Computed values

DFT (r2SCAN) run on Pd2ZnAl3 [P4/mmm] finished: interband ε2 (3 eV) = 12, interband ε2 (5 eV) = 6.0